Computed values

compound	space group	functional	d_min(B–first shell) [Å]	largest B–ligand distance in the first coordination shell [Å]
Mg2BN2Br	C2/c	r2SCAN	1.336	1.336